According to revPBE, the (10-10) surface of TiMoN2 (P-3m1) (7.4 Å film) has a near-Fermi-level density of states (DOS, window half-width ≈ 0.2 eV) of 0.565 states/eV per atom.